DFT results

With transition-state theory on r2SCAN+rVV10 with PBEsol's prefactor, we obtain for a single Sn adatom at a type-A step edge (square microfacet) of Hf(0001) (remark: this method missed its lab check on barriers; the slab's magnetism may be an artefact) a single-path hop rate of a step-attached adatom along the step foot at 25 °C of 5.4e+06 s⁻¹, a single-path hop rate of a step-attached adatom along the step foot at 100 °C of 7e+07 s⁻¹, a single-path hop rate of a step-attached adatom along the step foot at 250 °C of 1.3e+09 s⁻¹ and a single-path hop rate of a step-attached adatom along the step foot at 400 °C of 6.7e+09 s⁻¹.

Calculations on a single Rh adatom at a type-A step edge (square microfacet) of Pd(111) with transition-state theory on PBEsol (remark: the same calculation in r2SCAN+rVV10 missed its lab check on barriers; the adatom is metastable, as it's lower once it enters or rearranges the surface) yield a single-path hop rate of a step-attached adatom along the step foot at 25 °C of 9.7 s⁻¹, a single-path hop rate of a step-attached adatom along the step foot at 100 °C of 2100 s⁻¹, a single-path hop rate of a step-attached adatom along the step foot at 250 °C of 960000 s⁻¹ and a single-path hop rate of a step-attached adatom along the step foot at 400 °C of 2.9e+07 s⁻¹.

Calculations on a single Mg adatom at a type-A step edge (square microfacet) of Cu(111) with transition-state theory on RPBE with r2SCAN+rVV10's prefactor (remark: the same calculation in r2SCAN+rVV10 missed its lab check on barriers; only a scale, as the barrier is under 3 kT) yield a single-path hop rate of a step-attached adatom along the step foot at 400 °C of 2.8e+11 s⁻¹.

With transition-state theory on RPBE with r2SCAN+rVV10's prefactor, we obtain for a single Ag adatom at a type-A step edge (square microfacet) of Ir(111) (remark: the same calculation in r2SCAN+rVV10 missed its lab check on barriers) a single-path hop rate of a step-attached adatom along the step foot at 25 °C of 2.6e+07 s⁻¹, a single-path hop rate of a step-attached adatom along the step foot at 100 °C of 2.8e+08 s⁻¹, a single-path hop rate of a step-attached adatom along the step foot at 250 °C of 4.1e+09 s⁻¹ and a single-path hop rate of a step-attached adatom along the step foot at 400 °C of 1.8e+10 s⁻¹.

Calculations on a single Cr adatom at a B step (with a triangular microfacet) of Pt(111) with transition-state theory on RPBE with PBEsol's prefactor (remark: the same calculation in r2SCAN+rVV10 missed its lab check on barriers) yield a single-path hop rate of a step-attached adatom along the step foot at 25 °C of 6.2e+06 s⁻¹, a single-path hop rate of a step-attached adatom along the step foot at 100 °C of 8.2e+07 s⁻¹, a single-path hop rate of a step-attached adatom along the step foot at 250 °C of 1.5e+09 s⁻¹ and a single-path hop rate of a step-attached adatom along the step foot at 400 °C of 7.8e+09 s⁻¹.